Computed values

amorphous Al₂O₃ with 7.2×10¹⁴ OH/cm², reaction O-H* + AlMe2(OiPr) → O-AlMe(OiPr)* + CH4 (AlMe2(OiPr) = isopropoxodimethylaluminium), 1.11 nm² cell, gas at 10 Pa | transition-state theory on optB88-vdW//r2SCAN+rVV10 (remark: r2SCAN+rVV10 missed its lab check on sticking probabilities; includes a surface proton's move; one patch of a glass that a learned potential made; the slab has a lower form; with estimated vibrations) | log10 of the net rate per site in s⁻¹, ignoring competing reactions (150 °C) 4.2 | log10 of the net rate per site in s⁻¹, ignoring competing reactions (250 °C) 4.3 | log10 of the net rate per site in s⁻¹, ignoring competing reactions (350 °C) 4.3 | log10 of the net rate per site in s⁻¹, ignoring competing reactions (450 °C) 4.3
the reaction TiCl4* → TiCl3* + Cl* on Si-terminated TiSi(210) (axes b < c < a) | r2SCAN+rVV10//rev-vdW-DF2 (remark: this method puts whole depositions too far uphill) | reaction energy (each species adsorbed separately) -0.16 eV
MoSSe/WSe₂ heterobilayer with AbA CbC stacking (top layer Se-Mo-S from the bottom up), sites lettered from the bottom, anions in capitals, strained to a common lattice | HSE06-D3(BJ) on r2SCAN+rVV10 geometries (remark: not checked against measurements; sensitive to the layer spacing, which this method didn't relax) | energy relative to AbA BaB stacking 37.38 meV per unit cell
first transition state in the aqueous cleavage of the Si-N bond of Si(NH2)2F-NHSiH3 (a cluster model of silicon nitride) by water, 6 further explicit waters, in pure water, associative path; at this point: Si-O forms | B3LYP-D4/C-PCM | Si-N distance (bond to the leaving group) 1.718 Å | magnitude of the imaginary frequency 63 cm-1 | Si-O distance (forming bond) 2.539 Å | angle between the forming bond and the bond to the leaving group 82 degrees
V_O near the a-Al₂O₃/β-Ga₂O₃(2̄01) interface, 0.8 Å into the β-Ga2O3 from interface 2, at a site bonded to 3 Ga, Fermi level at the VBM of β-Ga2O3, against O2 molecules | HSE (remark: one site in one model; includes a wider rearrangement of the stack; not checked against measurements) | formation energy (charge +2) -1.91 eV
the gas-phase dissociation WBr → W + Br | CCSD(T)//ωB97X-D3(BJ) (remark: not checked against measurements; a ground state's spin is unsure) | bond dissociation energy at 0 K 3.53 eV
the gas-phase abstraction Mo(PhEt)2 + OH → Mo(cyclo[C(CHCH3)CHCHCHCHCH])(PhEt) + H2O, PhEt: ethylbenzene | ωB97X-D3(BJ) | Hirshfeld charge on the Mo in the first product 0.27 e | O-H distance (new bond in the second product) 0.96 Å | O-H Mayer bond order (new bond in the second product) 1.00 | Hirshfeld charge on the O in the second product -0.33 e
body-centered cubic elemental tantalum, substitutional nickel atom neighboring a vacancy (NiTa–VTa), in the lowest form on its migration path | GGA-PBEsol (remark: this method missed its lab check) | relaxation volume -15.3 Å³